Calculated properties

| compound | case | theory | remark | thermochemical threshold E$_{th}$(0 K) [eV] |
|---|---|---|---|---|
| gas-phase dissociative electron attachment e⁻ + Fe(CO)4(NMe3) → Fe(CO)4⁻ + NMe3 | - | PBE0-D3(BJ)//ωB97X-D3(BJ) | not checked against measurements; the double hybrid and the other functionals disagree | -1.18 |
| gas-phase ion-pair formation e⁻ + NiMe2(tmeda) → NiMe2⁻ + tmeda⁺ + e⁻ | tmeda: tetramethylethylenediamine | B2GP-PLYP-D3(BJ)//ωB97X-D3(BJ) | not checked against measurements; spin-contaminated | 7.50 |
| gas-phase ion-pair formation e⁻ + Ir(iPr-amd)(C2H4) → Ir(C2H4)⁻ + iPr-amd⁺ (rearranged) + e⁻ | iPr-amd: N,N'-diisopropylacetamidinato | B2GP-PLYP-D3(BJ)//ωB97X-D3(BJ) | not checked against measurements; a ground state's spin is unsure | 8.91 |
| the gas-phase dissociative electron attachment e⁻ + V(iPr)Cl3 → V(iPr)Cl2⁻ (rearranged) + Cl | - | CCSD(T)//ωB97X-D3(BJ) | not checked against measurements; a large triples correction | 1.66 |